First-principles data

## Cmcm CrB(010) on Fm-3m Cu(100), fit 3
r2SCAN+rVV10 results
work of separation: 3.57 J m⁻²
d_min (film–substrate): 1.97 Å
CPD: 0.408 eV

## Fm-3m Pt(100) on Pm-3m SrTiO3(100), fit 4
r2SCAN+rVV10 results
remark: this method failed a lab check: work of separation
work of separation: 1.53 J m⁻²

## tetragonal WSi₂(101) grown on trigonal Se(101̄0)
r2SCAN+rVV10 results
remark: this method failed a lab check: work of separation
work of separation: 1.71 J m⁻²

## Fm-3m ScS(100) on Pnma NiSi(001)
r2SCAN+rVV10 results
work of separation: 1.83 J m⁻²
d_min (film–substrate): 2.54 Å
CPD: -1.69 eV

## orthorhombic NiFe₂O₄(011) [spinel (111)] grown on hexagonal WSe₂(0001)
r2SCAN+rVV10 results
work of separation: 0.376 J m⁻²
d_min (film–substrate): 3.11 Å
interface dipole potential: 0.907 eV

## Pm-3m HfRu(110) on F-43m ZnS(110)
r2SCAN+rVV10 results
remark: this method failed a lab check: work of separation
work of separation: 2.19 J m⁻²

## monoclinic Y₂Si₂O₇(110) grown on fluorite CaF₂(111)
r2SCAN+rVV10 results
work of separation: 1.15 J m⁻²
d_min (film–substrate): 2.21 Å
interface dipole potential: 0.362 eV

## hexagonal MoS₂(0001) grown on orthorhombic BaSiO₃(001)
r2SCAN+rVV10 results
work of separation: 0.341 J m⁻²
d_min (film–substrate): 3.08 Å
interface dipole potential: 0.512 eV

## monoclinic MoO₂(010) grown on cubic SrTl(111)
r2SCAN+rVV10 results
work of separation: 2.08 J m⁻²
d_min (film–substrate): 2.26 Å
CPD: 3.51 eV

## cubic InP(111)A grown on rhombohedral Bi₂Te₂Se(0001), lattice match 2
r2SCAN+rVV10 results
work of separation: 0.389 J m⁻²
d_min (film–substrate): 3.15 Å
interface dipole potential: 0.305 eV

## I41/amd YPO4(110) on Pm-3m BaSnO3(100)
r2SCAN+rVV10 results
work of separation: 0.957 J m⁻²
d_min (film–substrate): 2.09 Å
interface dipole potential: 1.04 eV

## R-3m Sr3P2O8(01-12) on F-43m ZnS(110)
r2SCAN+rVV10 results
work of separation: 1.05 J m⁻²
d_min (film–substrate): 2.04 Å
interface dipole potential: -1.99 eV

## zinc-blende BeTe(110) grown on tetragonal Ba₂SnO₄(001), lattice match 2
r2SCAN+rVV10 results
work of separation: 0.257 J m⁻²
d_min (film–substrate): 3.58 Å
interface dipole potential: 0.189 eV

## hexagonal NiSb(101̄0) grown on rhombohedral LaCuO₃(011̄2)
r2SCAN+rVV10 results
work of separation: 2.44 J m⁻²
d_min (film–substrate): 1.99 Å
CPD: -1.62 eV

## cubic LaAlO₃(100) grown on cubic SrTiO₃(100), lattice match 2
r2SCAN+rVV10 results
work of separation: 3.00 J m⁻²
d_min (film–substrate): 1.81 Å
interface dipole potential: 2.16 eV

## P63/mmc TaS2(0001) on P42/nmc ZrO2(100)
r2SCAN+rVV10 results
remark: this method failed a lab check: work of separation
work of separation: 0.465 J m⁻²

## rhombohedral KLuS₂(0001) grown on cubic KZnF₃(100), lattice match 2
r2SCAN+rVV10 results
work of separation: 0.766 J m⁻²
d_min (film–substrate): 2.31 Å
interface dipole potential: -2.78 eV

## cubic CdS(100) grown on tetragonal Ba₄Sb₂O(001)
r2SCAN+rVV10 results
work of separation: 0.961 J m⁻²
d_min (film–substrate): 2.71 Å
interface dipole potential: 0.660 eV

## Fm-3m Cu(111) on Pbcn CaB2O4(101)
r2SCAN+rVV10 results
remark: this method failed a lab check: work of separation
work of separation: 0.715 J m⁻²

## F-43m GaSb(110) on P3221 SiO2(01-11)
r2SCAN+rVV10 results
work of separation: 0.426 J m⁻²
d_min (film–substrate): 1.85 Å
interface dipole potential: -0.469 eV

## Cmcm FeAl6(100) on F-43m YNiBi(110)
r2SCAN+rVV10 results
remark: this method failed a lab check: work of separation
work of separation: 2.33 J m⁻²

## rhombohedral RbYS₂(101̄4) grown on tetragonal Si₃Ge(210) [diamond structure (310)]
r2SCAN+rVV10 results
work of separation: 0.818 J m⁻²
d_min (film–substrate): 2.21 Å
interface dipole potential: -1.25 eV

## orthorhombic IrGe(011) grown on fcc Pd(111)
r2SCAN+rVV10 results
work of separation: 3.26 J m⁻²
d_min (film–substrate): 2.30 Å
CPD: -0.545 eV

## hexagonal Nb₃S₄(101̄0) grown on hexagonal Nb₃Se₄(101̄0)
r2SCAN+rVV10 results
work of separation: 1.83 J m⁻²
d_min (film–substrate): 2.58 Å
CPD: 0.0567 eV